Relaxed structures from a DFT study of interstitial O near the interface of amorphous Al2O3 on amorphous In3GaZn2O8

They can include metastable forms and reference structures, such as a clean host or a free molecule. Learned potentials proposed many of the starting structures, and made any amorphous part.

A periodic cell (Al104Ga20In60O317Zn40, charge +2), relaxed in HSE06:
541
Lattice="11 11 0 -11 11 0 0 0 26.1985" pbc="T T T"
O 7.54 9.444 0.236
O 0.329 10.056 0.218
O 0.32 21.043 0.207
O -3.461 9.469 0.3
In -2.785 3.531 0.391
O -5.573 7.143 0.382
In -2.718 14.524 0.379
O 5.537 7.154 0.598
In 2.565 14.729 0.635
In 2.578 3.758 0.671
Zn 6.928 11.2 0.79
Zn -4.071 11.251 0.819
Zn 3.6 11.322 0.762
Zn -7.389 11.352 0.783
O -1.788 5.184 0.984
Ga -5.293 5.302 0.979
O -1.773 16.184 1.025
In 3.473 7.456 1.095
O 1.32 7.706 1.137
In -1.596 9.102 1.089
O 6.018 14.226 1.091
Ga -5.256 16.282 1.059
In 3.432 18.457 1.109
O 1.302 18.704 1.139
In -1.622 20.073 1.082
O -4.993 14.229 1.175
O 3.869 5.22 1.431
In 0.085 6.016 1.411
O 3.85 16.211 1.394
In 0.096 16.997 1.415
Zn 0.044 2.417 1.611
Zn 0.071 13.407 1.621
O -1.828 2.269 1.7
O -7.732 9.669 1.741
O 3.277 9.663 1.748
O -1.798 13.258 1.71
Zn -9.67 9.724 1.946
O -7.697 13.045 1.933
O 3.313 13.027 1.905
Zn 1.343 9.695 1.958
O 1.034 3.975 2.274
O 1.052 14.98 2.264
O -1.532 7.486 2.397
O -5.148 11.142 2.446
O 5.865 11.136 2.416
O -1.537 18.482 2.412
O -2.129 10.505 2.591
O 8.855 10.494 2.57
O -10.14 11.792 2.564
O 0.882 11.793 2.575
O -4.489 5.733 2.666
Zn -2.546 5.729 2.697
In 5.386 13.137 2.734
Zn -2.538 16.726 2.731
In -5.642 13.144 2.791
O -4.476 16.675 2.769
O -7.06 7.258 3.139
O 3.913 7.263 3.155
Zn 4.129 5.179 3.429
Zn 4.129 16.155 3.395
Zn -2.12 2.71 3.537
Ga -0.654 11.091 3.505
Ga 10.323 11.083 3.493
Ga -8.662 12.536 3.474
Ga 2.372 12.53 3.477
Zn -2.116 13.706 3.539
O 0.568 6.5 3.611
O 0.257 9.435 3.639
In 4.252 9.426 3.591
In -6.735 9.454 3.571
O 0.578 17.497 3.614
O 0.248 20.437 3.628
O 7.167 12.954 3.941
O -1.575 4.505 4.002
O -3.831 12.966 3.959
O -1.55 15.492 4.02
Ga -0.798 7.729 4.111
In 7.255 10.698 4.147
O 4.751 14.496 4.145
Ga -0.792 18.73 4.115
O -4.863 8.937 4.184
O 6.135 8.932 4.195
In -3.736 10.704 4.154
O -6.273 14.511 4.212
In 0.641 4.436 4.312
Zn 2.312 7.093 4.295
O -7.494 11.338 4.292
O 3.515 11.32 4.299
In 0.656 15.427 4.306
Zn 2.328 18.089 4.279
O -0.969 1.469 4.611
In -4.582 6.906 4.551
In 6.431 6.906 4.586
O -0.95 12.476 4.624
O 2.659 5.261 4.836
O 2.683 16.258 4.821
O 1.764 2.575 4.882
O 1.78 13.572 4.885
O -2.473 7.144 4.989
O -2.458 18.132 5.005
O -8.059 8.687 5.214
O 2.94 8.675 5.25
Zn 1.187 9.475 5.393
Zn 1.186 20.486 5.369
O -4.157 4.992 5.646
O -2.192 10.172 5.604
O 8.802 10.161 5.601
In -4.673 13.885 5.63
In 6.305 13.871 5.603
O -4.136 15.99 5.688
O -0.179 8.102 5.898
O -0.167 19.103 5.898
In -2.059 4.993 6.039
Zn -6.667 11.515 6.029
O -4.649 11.5 5.999
Zn 4.33 11.49 6.048
O 6.347 11.491 5.996
In -2.034 15.985 6.047
In 3.136 3.856 6.188
In 3.107 14.883 6.221
O 0.076 4.862 6.281
O -5.814 6.949 6.257
O 5.188 6.944 6.282
O 0.117 15.836 6.288
Zn 1.158 1.585 6.519
In -1.844 12.043 6.484
In 9.14 12.041 6.478
Zn 1.166 12.582 6.52
O -6.465 13.383 6.627
O 4.506 13.388 6.592
O -2.896 2.95 6.744
In -2.148 8.405 6.817
O -2.861 13.947 6.758
In -2.137 19.398 6.836
O -9.843 10.647 6.86
O 1.188 10.647 6.876
Zn 0.369 17.565 7.048
Zn 0.358 6.577 7.062
In -7.126 8.235 7.093
In 3.888 8.234 7.137
Zn -5.146 5.463 7.288
Zn -5.128 16.468 7.318
O -0.407 2.007 7.497
O -0.387 12.957 7.543
O -1.679 6.433 7.64
O -6.681 10.28 7.58
O 4.327 10.264 7.61
O -1.649 17.411 7.637
O 2.124 2.83 7.735
O 2.122 13.829 7.757
O 1.767 7.757 7.887
O 1.768 18.749 7.857
O 7.189 8.728 8.024
O -3.824 8.78 7.992
In 6.446 10.736 8.001
In -4.565 10.788 8.01
O 4.174 4.711 8.074
O 4.165 15.707 8.067
Ga 0.932 9.472 8.231
Ga 0.887 20.445 8.191
O 8.36 11.548 8.399
O -2.648 11.569 8.408
In -6.998 13.548 8.702
In 4.016 13.516 8.681
O -0.821 9.184 8.825
In 7.775 13.766 8.838
O -0.846 20.125 8.806
O -4.192 4.831 8.911
O 5.96 12.701 8.917
In -3.198 13.78 8.851
O -4.167 15.806 8.926
O -5.04 12.728 8.963
In 0.358 3 9.09
In 0.388 14.018 9.092
Zn -2.378 5.594 9.247
O -6.656 8.002 9.185
O 4.381 7.997 9.243
Zn -2.368 16.596 9.238
O -1.577 3.838 9.703
In -7.11 10.106 9.738
O -1.53 14.856 9.725
Zn 2.235 7.519 9.838
In -4.485 8.117 9.838
O -9.216 9.655 9.795
O 1.822 9.65 9.849
Zn 2.244 18.503 9.803
In 6.562 8.14 9.93
In 3.961 10.077 9.853
In 4.774 5.243 10.023
O 3.291 12.041 9.954
O -7.757 12.078 9.971
In 4.806 16.206 10.027
O -5.009 10.132 10.207
O 6.066 10.172 10.204
In -1.687 11.106 10.158
In 9.258 11.07 10.188
Ga -0.883 8.067 10.346
O -0.152 1.322 10.361
O 1.781 3.747 10.386
O -2.529 7.202 10.422
O -0.11 12.359 10.407
O 1.768 14.771 10.434
Ga -0.873 19.04 10.355
O -2.509 18.156 10.453
Zn -9.505 11.441 10.638
O 0.488 6.931 10.672
Zn 1.549 11.462 10.663
O -6.425 14.296 10.723
O 4.605 14.259 10.689
O 0.519 17.927 10.672
Zn 5.948 12.62 10.917
O -2.987 12.714 10.901
O 7.959 12.667 10.885
Zn -4.995 12.873 10.973
O 3.167 6.312 11.056
O -5.036 6.512 11.144
O 3.181 17.318 11.055
O 5.99 6.469 11.167
O -1.185 9.534 11.533
O -1.183 20.495 11.54
Ga -8.06 13.779 11.557
Ga 2.993 13.835 11.563
In 1.387 5.315 11.839
In -1.793 2.96 11.852
O -7.363 9.502 11.892
In -1.677 13.987 11.852
In 1.409 16.34 11.879
O 3.705 9.509 12.02
Zn -3.184 6.425 12.16
Zn -3.149 17.308 12.183
In -6.576 7.495 12.265
In 4.461 7.458 12.297
Zn -5.485 10.35 12.279
O -8.899 12.276 12.324
O 2.162 12.354 12.304
O -0.155 3.949 12.422
O -3.051 4.562 12.607
O -4.831 8.598 12.632
O -5.597 12.183 12.639
O -0.197 15.146 12.56
O 6.209 8.538 12.703
O 5.346 12.217 12.694
O -3.063 15.442 12.71
Zn 5.506 10.326 12.772
O 2.929 15.154 12.845
O 2.832 4.089 12.854
O -0.975 1.375 13.316
Ga -1.122 8.998 13.3
O -0.862 12.474 13.318
Ga -1.099 19.916 13.311
O -2.416 7.684 13.547
In -8.576 9.534 13.547
O -2.321 18.522 13.528
Ga 0.833 1.436 13.606
Ga 0.967 12.466 13.64
In 2.455 9.408 13.667
O 0.55 8.43 13.841
O 0.632 19.382 13.754
O 0.779 5.702 13.991
O 3.359 7.482 13.994
O -7.557 7.736 14.046
Al -0.053 4.194 14.14
Ga 5.922 13.011 14.216
O 1.044 16.663 14.151
Al -3.484 4.201 14.275
Ga -5.093 12.706 14.317
O -5.423 14.61 14.281
O 5.686 14.861 14.283
Al -3.695 15.037 14.293
Al 0.064 15.236 14.286
Zn 3.788 4.288 14.419
O 7.723 13.402 14.446
Zn 3.837 15.388 14.431
In -3.985 8.709 14.487
In 7.111 8.5 14.576
O -9.637 10.94 14.602
O 1.419 10.96 14.59
O -3.329 13.285 14.628
O 0.938 2.874 14.741
O -4.911 10.546 14.714
O 6.375 10.453 14.669
O 9.425 9.888 14.835
O -1.615 9.993 14.831
O 1.06 13.882 14.794
O -1.569 4.469 15.003
Al 0.686 7.083 14.98
Al 0.782 18.118 15
In 9.138 12.051 15.206
In -1.678 12.179 15.203
O -3.712 5.718 15.342
O -1.354 15.383 15.34
O -3.725 16.5 15.382
O 3.135 9.349 15.707
O -7.632 9.698 15.729
Al 3.639 7.58 15.832
Al -7.292 7.688 15.849
O 4.021 5.713 15.896
Al -2.026 5.899 15.937
O -0.911 7.313 15.915
O 5.635 7.591 15.902
O -5.328 7.792 15.923
O -6.132 12.442 15.897
O 4.105 16.861 15.899
O -0.779 18.203 15.874
Al -6.096 10.674 15.983
O 5.299 12.56 15.958
Al -2.048 16.923 15.993
O 1.883 6.859 16.212
O 2.953 3.513 16.316
Al -1.068 9.075 16.264
Al 1.965 10.541 16.286
Al -9.195 10.554 16.317
Al 6.173 11.028 16.299
O 3.113 14.605 16.301
O 2.008 18.055 16.251
Al -1.234 19.909 16.307
Al 5.736 5.768 16.402
Al -5.18 5.871 16.397
Al 1.198 2.644 16.51
O 8.084 8.365 16.597
Al 1.349 13.679 16.58
O -0.62 2.046 16.674
Al 2.346 5.183 16.712
O -0.495 13.058 16.729
Al 2.446 16.294 16.725
O -3.081 8.867 16.763
O 7.862 11.341 16.788
O 0.424 9.732 16.917
O -2.902 11.228 16.909
O -8.985 12.155 16.937
O 2.205 12.17 16.868
O 0.319 20.654 16.937
O 0.606 4.311 17.039
Al -6.548 13.799 17.002
Al 4.605 13.871 16.976
O 0.78 15.386 17.05
O -5.307 15.084 17.234
O 5.774 15.216 17.231
Al -1.181 14.638 17.256
Al -1.216 3.548 17.414
O 5.524 9.781 17.359
O -2.421 9.998 17.374
O -2.133 5.121 17.512
Al 6.531 8.197 17.465
O -5.638 9.925 17.49
Al -4.737 8.326 17.606
O -2.135 16.165 17.605
O -2.964 13.817 17.714
O 3.861 7.712 17.843
O 8.044 13.828 17.817
O -4.372 6.512 17.931
O -7.024 7.8 17.949
O -4.42 17.344 17.948
Al -3.705 4.385 18.122
Al -3.75 15.387 18.099
O -8.457 10.249 18.203
O 2.652 10.258 18.196
Al 4.122 9.363 18.328
Al 7.925 12.176 18.341
O 2.526 5.295 18.458
Al -6.973 9.455 18.534
Al -3.123 12.263 18.465
O -6.854 12.987 18.52
O 4.258 13.071 18.481
O 2.623 16.378 18.484
Al 0.898 9.63 18.682
Al 2.596 12.146 18.717
O 1.478 13.607 18.742
Al 0.848 20.598 18.712
Al -8.521 12.14 18.806
O 1.396 2.598 18.853
Al 2.725 6.948 18.958
Al 1.149 15.415 19.046
Al 1.093 4.383 19.12
O 6.468 11.566 19.14
O -0.788 14.502 19.09
Al 2.84 17.992 19.091
O -0.836 3.5 19.201
O 1.355 7.999 19.156
O 6.806 8.497 19.217
O -4.544 11.64 19.239
O 1.413 19.003 19.236
O -4.249 8.587 19.291
O -0.787 9.12 19.287
O -0.814 20.079 19.294
O 0.022 5.768 19.434
O -1.664 11.9 19.389
O 9.327 11.868 19.371
O 0.058 16.763 19.433
O 0.838 11.248 19.499
Al -0.097 12.877 19.463
Al -0.144 1.868 19.574
O -10.22 11.229 19.567
Al -3.803 6.868 19.685
Al -3.795 17.769 19.671
O -3.489 4.73 19.844
O -3.519 15.709 19.85
Al -0.325 7.456 19.901
Al -1.563 16.027 19.889
Al -0.331 18.422 19.924
Al -1.581 5.068 19.953
O -2.087 6.842 19.986
Al -5.982 12.526 20.045
Al 5.107 12.533 19.974
O -2.081 17.793 20.002
O 4.526 9.35 20.12
O -6.495 9.515 20.199
Al 6.371 9.958 20.269
Al 9.483 10.343 20.272
Al -1.541 10.355 20.266
Al -4.691 10.006 20.387
O 3.376 11.886 20.388
O -7.716 11.881 20.503
O 3.428 6.774 20.557
O 3.538 17.78 20.701
O 1.807 4.343 20.926
O -4.986 6.358 20.913
O 5.923 6.389 20.857
O 1.845 15.321 20.89
O 7.962 10.174 21.038
O 5.942 13.82 20.974
O -5.132 13.867 20.979
O -3.043 10.213 21.077
O 0.444 12.92 21.213
O 0.406 1.931 21.302
Al 4.819 7.761 21.296
Al -4.884 15.649 21.32
Al 6.195 15.602 21.305
Al 0.947 11.211 21.417
O 5.578 11.355 21.369
O -9.027 9.816 21.536
O 2.065 9.842 21.521
Al 3.794 10.478 21.465
Al -10.072 11.225 21.498
O -5.427 11.415 21.471
O -1.18 4.675 21.628
O 0.141 7.444 21.615
Al -7.287 10.398 21.577
O -1.169 15.633 21.593
O 0.116 18.428 21.638
Al 2.924 5.514 21.671
O -0.589 10.426 21.716
Al 2.931 16.471 21.692
Al -6.049 7.525 21.782
O 10.372 10.451 21.761
O 6.15 8.787 21.946
O -4.824 8.818 22.026
Al 1.337 3.126 22.112
Al 1.346 14.101 22.064
O 4.338 4.592 22.233
Al 6.528 12.648 22.312
Al -4.507 12.748 22.304
O 4.352 15.549 22.262
Al 1.682 8.172 22.388
Al 1.653 19.178 22.399
Al 0.085 5.784 22.529
Al 0.086 16.759 22.505
O 3.602 8.286 22.569
O -7.432 8.467 22.622
Al 7.53 9.573 22.639
Al -3.432 9.624 22.688
O -2.847 13.318 22.697
O 8.17 13.305 22.699
O -3.817 4.852 22.828
O 1.86 6.325 22.818
O -3.837 15.859 22.823
O 1.873 17.331 22.809
Al -2.172 4.133 22.995
O 2.718 13.375 22.982
Al -2.183 15.122 22.967
O -8.284 13.467 23.055
O 0.581 4.074 23.344
O 3.961 10.907 23.273
O -7.057 10.971 23.341
O 0.633 15.058 23.315
Al -0.535 10.037 23.421
O -9.999 11.438 23.446
O 0.974 11.41 23.41
Al -0.6 20.999 23.443
O -2.012 8.936 23.478
O 7.005 11.077 23.535
Al 4.114 14.317 23.494
Al -6.878 14.418 23.539
O -2.061 19.896 23.468
O -5.901 6.748 23.573
O -3.937 11.117 23.617
O 5.558 13.324 23.676
O -5.442 13.383 23.711
O -1.226 16.88 23.733
O -1.237 5.914 23.752
O 0.732 8.816 23.858
Al 2.609 11.817 23.856
Al -8.384 11.91 23.915
O 0.696 19.814 23.87
Al -4.498 5.843 24.142
O 4.979 6.453 24.064
Al 4.108 7.914 24.203
Al -6.899 8.072 24.242
Al -4.488 16.752 24.226
Al 5.392 10.806 24.325
Al -5.594 10.917 24.348
Al -2.5 12.486 24.254
Al 8.562 12.548 24.269
Al -1.785 7.411 24.413
Al -1.794 18.368 24.404
O -1.679 3.374 24.618
O -1.18 11.337 24.573
O 9.808 11.323 24.575
O -1.656 14.37 24.596
O -3.502 7.173 24.805
O 5.356 9.101 24.798
O -3.483 18.096 24.835
O -5.648 9.207 24.85
Al 0.073 14.824 24.95
Al 0.058 3.83 24.985
O 2.791 8.046 25.348
O -7.007 14.407 25.32
O 3.976 14.352 25.275
O 2.772 19.023 25.349
Al 0.505 0.585 25.369
Al 0.508 11.593 25.372
O -4.544 4.696 25.487
O 2.326 11.568 25.533
Al 0.99 8.403 25.621
O -8.683 11.614 25.584
O 7.437 12.803 25.627
Al -5.314 13.639 25.617
Al 5.66 13.558 25.56
O -4.445 15.591 25.565
Al 0.96 19.394 25.624
O -3.548 12.809 25.665
O -0.773 7.777 25.797
Al 6.508 8.197 25.803
Al -4.487 8.268 25.807
O 5.176 11.745 25.824
O -0.786 18.755 25.789
O 0.42 2.307 25.855
O -5.82 11.817 25.865
O 0.47 13.317 25.857
O 1.004 4.925 25.987
O 1.005 15.925 25.964
